Simulation summary

gas-phase reaction BBr3 + NH3 → BBr2(NH2) + HBr by transition-state theory on PBE0-D3(BJ) (remark: not checked against measurements; the barrier from the reactants' complex may be much higher) -> log10 of the pseudo-first-order rate constant in s⁻¹ at 100 Pa of co-reactant and 200 °C 3.6, log10 of the pseudo-first-order rate constant in s⁻¹ at 100 Pa of co-reactant and 300 °C 3.4, log10 of the pseudo-first-order rate constant in s⁻¹ at 100 Pa of co-reactant and 400 °C 3.2
gas-phase reaction SeEt2 + HF → SeEtF + C2H6 by transition-state theory on ωB97M-V//PBE0-D3(BJ) (remark: not checked against measurements; the barrier from the reactants' complex may be much higher) -> log10 of the pseudo-first-order rate constant in s⁻¹ at 100 Pa of co-reactant and 200 °C -29.4, log10 of the pseudo-first-order rate constant in s⁻¹ at 100 Pa of co-reactant and 300 °C -23.7, log10 of the pseudo-first-order rate constant in s⁻¹ at 100 Pa of co-reactant and 400 °C -19.6
gas-phase reaction V(OtBu)4 + NH3 → V(NH2)(OtBu)3 + tBuOH by transition-state theory on ωB97M-V//PBE0-D3(BJ) (remark: not checked against measurements; the barrier from the reactants' complex may be much higher) -> log10 of the pseudo-first-order rate constant in s⁻¹ at 100 Pa of co-reactant and 200 °C -7.4, log10 of the pseudo-first-order rate constant in s⁻¹ at 100 Pa of co-reactant and 300 °C -5.7, log10 of the pseudo-first-order rate constant in s⁻¹ at 100 Pa of co-reactant and 400 °C -4.4
gas-phase reaction SnI4 + H2O → SnI3(OH) + HI by transition-state theory on ωB97M(2)//PBE0-D3(BJ) (remark: not checked against measurements; the barrier from the reactants' complex may be much higher) -> log10 of the pseudo-first-order rate constant in s⁻¹ at 100 Pa of co-reactant and 200 °C -6.7, log10 of the pseudo-first-order rate constant in s⁻¹ at 100 Pa of co-reactant and 300 °C -4.9, log10 of the pseudo-first-order rate constant in s⁻¹ at 100 Pa of co-reactant and 400 °C -3.6
gas-phase reaction Nb(OMe)5 + NH3 → Nb(NH2)(OMe)4 + MeOH by transition-state theory on CCSD(T)//PBE0-D3(BJ) (remark: not checked against measurements; the saddle lies below the separated products; the barrier from the reactants' complex may be much higher) -> log10 of the pseudo-first-order rate constant in s⁻¹ at 100 Pa of co-reactant and 200 °C 0.2, log10 of the pseudo-first-order rate constant in s⁻¹ at 100 Pa of co-reactant and 300 °C 0.5, log10 of the pseudo-first-order rate constant in s⁻¹ at 100 Pa of co-reactant and 400 °C 0.7
gas-phase reaction RuCp2 + H2 → RuCpH + CpH by transition-state theory on CCSD(T)//PBE0-D3(BJ) (remark: not checked against measurements; the saddle lies below the separated products; oxidative addition wasn't searched) -> log10 of the pseudo-first-order rate constant in s⁻¹ at 100 Pa of co-reactant and 200 °C -29.4, log10 of the pseudo-first-order rate constant in s⁻¹ at 100 Pa of co-reactant and 300 °C -22.3, log10 of the pseudo-first-order rate constant in s⁻¹ at 100 Pa of co-reactant and 400 °C -17.3
the gas-phase reaction Rh(iPr-amd)(cod) + H2 → RhH(cod) + HiPr-amd, cod: 1,5-cyclooctadiene, iPr-amd: N,N'-diisopropylacetamidinato by transition-state theory on r2SCAN-D4//PBE0-D3(BJ) (remark: not checked against measurements; the saddle lies below the separated products; oxidative addition wasn't searched) -> log10 of the pseudo-first-order rate constant in s⁻¹ at 100 Pa of co-reactant and 200 °C -3.8, log10 of the pseudo-first-order rate constant in s⁻¹ at 100 Pa of co-reactant and 300 °C -2.4, log10 of the pseudo-first-order rate constant in s⁻¹ at 100 Pa of co-reactant and 400 °C -1.5
gas-phase reaction Y(OMe)3 + NH3 → Y(NH2)(OMe)2 + MeOH by transition-state theory on PBE0-D3(BJ)//ωB97M-V (remark: not checked against measurements; the saddle lies below the separated products; the reactants first form a complex; the barrier from the reactants' complex may be much higher) -> log10 of the pseudo-first-order rate constant in s⁻¹ at 100 Pa of co-reactant and 200 °C -1.7, log10 of the pseudo-first-order rate constant in s⁻¹ at 100 Pa of co-reactant and 300 °C -0.2, log10 of the pseudo-first-order rate constant in s⁻¹ at 100 Pa of co-reactant and 400 °C 0.9
gas-phase reaction YCp3 + H2O → YCp2(OH) + CpH by transition-state theory on ωB97M-V//PBE0-D3(BJ) (remark: not checked against measurements; the saddle lies below the separated products; the barrier from the reactants' complex may be much higher) -> log10 of the pseudo-first-order rate constant in s⁻¹ at 100 Pa of co-reactant and 200 °C 1.2, log10 of the pseudo-first-order rate constant in s⁻¹ at 100 Pa of co-reactant and 300 °C 1.5, log10 of the pseudo-first-order rate constant in s⁻¹ at 100 Pa of co-reactant and 400 °C 1.8
gas-phase reaction Pt(acac)2 + H2 → PtH(acac) + Hacac, acac: acetylacetonato by transition-state theory on ωB97M(2)//PBE0-D3(BJ) (remark: not checked against measurements; the saddle lies below the separated products; oxidative addition wasn't searched) -> log10 of the pseudo-first-order rate constant in s⁻¹ at 100 Pa of co-reactant and 200 °C -9.8, log10 of the pseudo-first-order rate constant in s⁻¹ at 100 Pa of co-reactant and 300 °C -7.1, log10 of the pseudo-first-order rate constant in s⁻¹ at 100 Pa of co-reactant and 400 °C -5.2
the gas-phase reaction Ti(C5Me5)(OMe)3 + H2O → Ti(C5Me5)(OH)(OMe)2 + MeOH by transition-state theory on ωB97M(2)//PBE0-D3(BJ) (remark: not checked against measurements; the barrier from the reactants' complex may be much higher) -> log10 of the pseudo-first-order rate constant in s⁻¹ at 100 Pa of co-reactant and 200 °C -0.9, log10 of the pseudo-first-order rate constant in s⁻¹ at 100 Pa of co-reactant and 300 °C -0.4, log10 of the pseudo-first-order rate constant in s⁻¹ at 100 Pa of co-reactant and 400 °C -0.1
gas-phase reaction As(OiPr)3 + H2O → As(OH)(OiPr)2 + iPrOH by transition-state theory on CCSD(T)//PBE0-D3(BJ) (remark: not checked against measurements; the barrier from the reactants' complex may be much higher) -> log10 of the pseudo-first-order rate constant in s⁻¹ at 100 Pa of co-reactant and 200 °C -10.0, log10 of the pseudo-first-order rate constant in s⁻¹ at 100 Pa of co-reactant and 300 °C -8.0, log10 of the pseudo-first-order rate constant in s⁻¹ at 100 Pa of co-reactant and 400 °C -6.5
gas-phase reaction Fe(acac)2 + H2O → Fe(OH)(acac) + Hacac, acac: acetylacetonato by transition-state theory on PBE0-D3(BJ)//ωB97M-V (remark: not checked against measurements; the saddle lies below the separated products; the barrier from the reactants' complex may be much higher) -> log10 of the pseudo-first-order rate constant in s⁻¹ at 100 Pa of co-reactant and 200 °C -1.1, log10 of the pseudo-first-order rate constant in s⁻¹ at 100 Pa of co-reactant and 300 °C 0.8, log10 of the pseudo-first-order rate constant in s⁻¹ at 100 Pa of co-reactant and 400 °C 1.7
gas-phase reaction Ge(NEt2)4 + H2S → Ge(NEt2)3(SH) + HNEt2 by transition-state theory on ωB97M-V//PBE0-D3(BJ) (remark: not checked against measurements; a lower saddle may have been missed; the barrier from the reactants' complex may be much higher) -> log10 of the pseudo-first-order rate constant in s⁻¹ at 100 Pa of co-reactant and 200 °C -10.8, log10 of the pseudo-first-order rate constant in s⁻¹ at 100 Pa of co-reactant and 300 °C -8.7, log10 of the pseudo-first-order rate constant in s⁻¹ at 100 Pa of co-reactant and 400 °C -7.2
gas-phase reaction Ta(OMe)5 + HF → TaF(OMe)4 + MeOH by transition-state theory on CCSD(T)//PBE0-D3(BJ) (remark: not checked against measurements; the reactants first form a complex; a lower saddle may have been missed; the barrier from the reactants' complex may be much higher) -> log10 of the pseudo-first-order rate constant in s⁻¹ at 100 Pa of co-reactant and 200 °C 5.7, log10 of the pseudo-first-order rate constant in s⁻¹ at 100 Pa of co-reactant and 300 °C 5.0, log10 of the pseudo-first-order rate constant in s⁻¹ at 100 Pa of co-reactant and 400 °C 4.6
gas-phase reaction Si2Cl6 + NH3 → SiCl3(NH2) + SiHCl3 by transition-state theory on PBE0-D3(BJ) (remark: not checked against measurements; the barrier from the reactants' complex may be much higher) -> log10 of the pseudo-first-order rate constant in s⁻¹ at 100 Pa of co-reactant and 200 °C -10.3, log10 of the pseudo-first-order rate constant in s⁻¹ at 100 Pa of co-reactant and 300 °C -7.9, log10 of the pseudo-first-order rate constant in s⁻¹ at 100 Pa of co-reactant and 400 °C -6.3
the gas-phase reaction PEt3 + NH3 → PEt2(NH2) + C2H6 by transition-state theory on ωB97M-V//PBE0-D3(BJ) (remark: not checked against measurements; the barrier from the reactants' complex may be much higher) -> log10 of the pseudo-first-order rate constant in s⁻¹ at 100 Pa of co-reactant and 200 °C -29.5, log10 of the pseudo-first-order rate constant in s⁻¹ at 100 Pa of co-reactant and 300 °C -23.9, log10 of the pseudo-first-order rate constant in s⁻¹ at 100 Pa of co-reactant and 400 °C -19.9
the gas-phase reaction Te(OtBu)2 + H2O → Te(OH)(OtBu) + tBuOH by transition-state theory on r2SCAN-D4//ωB97M-V (remark: not checked against measurements; the barrier from the reactants' complex may be much higher) -> log10 of the pseudo-first-order rate constant in s⁻¹ at 100 Pa of co-reactant and 200 °C -3.0, log10 of the pseudo-first-order rate constant in s⁻¹ at 100 Pa of co-reactant and 300 °C -2.0, log10 of the pseudo-first-order rate constant in s⁻¹ at 100 Pa of co-reactant and 400 °C -1.4
the gas-phase reaction AlI3 + H2O → AlI2(OH) + HI by transition-state theory on CCSD(T)//PBE0-D3(BJ) (remark: not checked against measurements; the saddle lies below the separated products; the reactants first form a complex; the barrier from the reactants' complex may be much higher) -> log10 of the pseudo-first-order rate constant in s⁻¹ at 100 Pa of co-reactant and 200 °C 3.7, log10 of the pseudo-first-order rate constant in s⁻¹ at 100 Pa of co-reactant and 300 °C 3.6, log10 of the pseudo-first-order rate constant in s⁻¹ at 100 Pa of co-reactant and 400 °C 3.7
gas-phase reaction Ru(EtCp)2 + NH3 → Ru(EtCp)(NH2) + EtCpH by transition-state theory on ωB97M-V//PBE0-D3(BJ) (remark: not checked against measurements; the saddle lies below the separated products; the barrier from the reactants' complex may be much higher) -> log10 of the pseudo-first-order rate constant in s⁻¹ at 100 Pa of co-reactant and 200 °C -24.1, log10 of the pseudo-first-order rate constant in s⁻¹ at 100 Pa of co-reactant and 300 °C -19.4, log10 of the pseudo-first-order rate constant in s⁻¹ at 100 Pa of co-reactant and 400 °C -16.1
gas-phase reaction HfCp(NMe2)3 + NH3 → Hf(NH2)(NMe2)3 + CpH by transition-state theory on ωB97M-V//PBE0-D3(BJ) (remark: not checked against measurements; the barrier from the reactants' complex may be much higher) -> log10 of the pseudo-first-order rate constant in s⁻¹ at 100 Pa of co-reactant and 200 °C -12.1, log10 of the pseudo-first-order rate constant in s⁻¹ at 100 Pa of co-reactant and 300 °C -9.6, log10 of the pseudo-first-order rate constant in s⁻¹ at 100 Pa of co-reactant and 400 °C -7.8
the gas-phase reaction SiH2Br2 + H2O → SiH2Br(OH) + HBr by transition-state theory on PBE0-D3(BJ) (remark: not checked against measurements; the barrier from the reactants' complex may be much higher) -> log10 of the pseudo-first-order rate constant in s⁻¹ at 100 Pa of co-reactant and 200 °C -2.2, log10 of the pseudo-first-order rate constant in s⁻¹ at 100 Pa of co-reactant and 300 °C -1.4, log10 of the pseudo-first-order rate constant in s⁻¹ at 100 Pa of co-reactant and 400 °C -0.8
gas-phase reaction TaI5 + H2O → TaI4(OH) + HI by transition-state theory on r2SCAN-D4//PBE0-D3(BJ) (remark: not checked against measurements; the barrier from the reactants' complex may be much higher) -> log10 of the pseudo-first-order rate constant in s⁻¹ at 100 Pa of co-reactant and 200 °C 2.0, log10 of the pseudo-first-order rate constant in s⁻¹ at 100 Pa of co-reactant and 300 °C 2.1, log10 of the pseudo-first-order rate constant in s⁻¹ at 100 Pa of co-reactant and 400 °C 2.2
gas-phase reaction SiH3(NEt2) + NH3 → SiH2(NH2)(NEt2) + H2 by transition-state theory on r2SCAN-D4//PBE0-D3(BJ) (remark: not checked against measurements; the barrier from the reactants' complex may be much higher) -> log10 of the pseudo-first-order rate constant in s⁻¹ at 100 Pa of co-reactant and 200 °C -12.6, log10 of the pseudo-first-order rate constant in s⁻¹ at 100 Pa of co-reactant and 300 °C -10.1, log10 of the pseudo-first-order rate constant in s⁻¹ at 100 Pa of co-reactant and 400 °C -8.3
gas-phase reaction Ir(MeCp)(chd) + HF → IrF(chd) + MeCpH, chd: 1,3-cyclohexadiene by transition-state theory on r2SCAN-D4//PBE0-D3(BJ) (remark: not checked against measurements; the saddle lies below the separated products; the barrier from the reactants' complex may be much higher) -> log10 of the pseudo-first-order rate constant in s⁻¹ at 100 Pa of co-reactant and 200 °C -8.1, log10 of the pseudo-first-order rate constant in s⁻¹ at 100 Pa of co-reactant and 300 °C -6.2, log10 of the pseudo-first-order rate constant in s⁻¹ at 100 Pa of co-reactant and 400 °C -4.9
gas-phase reaction TiCp(NMe2)3 + HF → TiF(NMe2)3 + CpH by transition-state theory on ωB97M(2)//PBE0-D3(BJ) (remark: not checked against measurements; the barrier from the reactants' complex may be much higher) -> log10 of the pseudo-first-order rate constant in s⁻¹ at 100 Pa of co-reactant and 200 °C -3.8, log10 of the pseudo-first-order rate constant in s⁻¹ at 100 Pa of co-reactant and 300 °C -2.7, log10 of the pseudo-first-order rate constant in s⁻¹ at 100 Pa of co-reactant and 400 °C -1.9
gas-phase reaction SiH3(NiPr2) + NH3 → SiH3(NH2) + HNiPr2 by transition-state theory on ωB97M(2)//PBE0-D3(BJ) (remark: not checked against measurements; the barrier from the reactants' complex may be much higher) -> log10 of the pseudo-first-order rate constant in s⁻¹ at 100 Pa of co-reactant and 200 °C -12.2, log10 of the pseudo-first-order rate constant in s⁻¹ at 100 Pa of co-reactant and 300 °C -9.7, log10 of the pseudo-first-order rate constant in s⁻¹ at 100 Pa of co-reactant and 400 °C -8.0
gas-phase reaction Zn(OMe)2 + H2O → Zn(OH)(OMe) + MeOH by transition-state theory on PBE0-D3(BJ) (remark: not checked against measurements; the saddle lies below the separated products; the reactants first form a complex; the barrier from the reactants' complex may be much higher) -> log10 of the pseudo-first-order rate constant in s⁻¹ at 100 Pa of co-reactant and 200 °C 5.3, log10 of the pseudo-first-order rate constant in s⁻¹ at 100 Pa of co-reactant and 300 °C 4.8, log10 of the pseudo-first-order rate constant in s⁻¹ at 100 Pa of co-reactant and 400 °C 4.5
gas-phase reaction Ir(EtCp)(cod) + H2O → Ir(OH)(cod) + EtCpH, cod: 1,5-cyclooctadiene by transition-state theory on ωB97M(2)//PBE0-D3(BJ) (remark: not checked against measurements; the saddle lies below the separated products; the barrier from the reactants' complex may be much higher) -> log10 of the pseudo-first-order rate constant in s⁻¹ at 100 Pa of co-reactant and 200 °C -16.8, log10 of the pseudo-first-order rate constant in s⁻¹ at 100 Pa of co-reactant and 300 °C -12.2, log10 of the pseudo-first-order rate constant in s⁻¹ at 100 Pa of co-reactant and 400 °C -9.0
gas-phase reaction InBr3 + H2S → InBr2(SH) + HBr by transition-state theory on r2SCAN-D4//PBE0-D3(BJ) (remark: not checked against measurements; the saddle lies below the separated products; the barrier from the reactants' complex may be much higher) -> log10 of the pseudo-first-order rate constant in s⁻¹ at 100 Pa of co-reactant and 200 °C 2.2, log10 of the pseudo-first-order rate constant in s⁻¹ at 100 Pa of co-reactant and 300 °C 2.3, log10 of the pseudo-first-order rate constant in s⁻¹ at 100 Pa of co-reactant and 400 °C 2.4
gas-phase reaction MnCp2 + H2O → MnCp(OH) + CpH by transition-state theory on ωB97M(2)//PBE0-D3(BJ) (remark: not checked against measurements; the saddle lies below the separated products; a ground state's spin is unsure; the barrier from the reactants' complex may be much higher) -> log10 of the pseudo-first-order rate constant in s⁻¹ at 100 Pa of co-reactant and 200 °C -2.6, log10 of the pseudo-first-order rate constant in s⁻¹ at 100 Pa of co-reactant and 300 °C -1.7, log10 of the pseudo-first-order rate constant in s⁻¹ at 100 Pa of co-reactant and 400 °C -1.1
the gas-phase reaction RhCp(C2H4)2 + NH3 → Rh(NH2)(C2H4)2 + CpH by transition-state theory on r2SCAN-D4//PBE0-D3(BJ) (remark: not checked against measurements; the saddle lies below the separated products; the barrier from the reactants' complex may be much higher) -> log10 of the pseudo-first-order rate constant in s⁻¹ at 100 Pa of co-reactant and 200 °C -13.9, log10 of the pseudo-first-order rate constant in s⁻¹ at 100 Pa of co-reactant and 300 °C -11.2, log10 of the pseudo-first-order rate constant in s⁻¹ at 100 Pa of co-reactant and 400 °C -9.2